First-principles data

PBEsol gives Sr3W2O9 [R-3m] an arithmetic mean of the Voigt and Reuss shear moduli of 65.88 GPa, a Young's modulus (Voigt–Reuss–Hill average) of 167.5 GPa, an elastic modulus C11 of 239.8 GPa, an elastic modulus C12 of 78.11 GPa, an elastic modulus C13 of 68.73 GPa and an elastic modulus C33 of 196.1 GPa.